Calculated properties

We ran HSE06 on InAl2GaAs2P2 (Pmm2) and found that its excess enthalpy over a mechanical mixture of Pmm2 InGa3As2P2 and Pmm2 InAl3As2P2 is 0.231 meV/atom.